compound; space group; case; functional; result
cubic NaLuRuH₆; F4̄3m, cubic; neutral Na vacancy (V_{Na}), supercell size: 36 atoms; BLYP; "computed widest gap near the Fermi level 2.577 eV; computed gap between filled and empty levels 0.000 eV"
Ba2Mg2AlGa; Imma; -; PET-OMAD-S (machine-learned potential); bulk modulus 24 GPa
monoclinic H₂MgHgO₂F₂; Pm, monoclinic; -; DFT (LDA); mean electron mass 0.39 electron masses
monoclinic Pt₁₀In₅Ga; P2/m, monoclinic; -; PET-OMat-S (machine-learned potential); energy of formation -0.4 eV per atom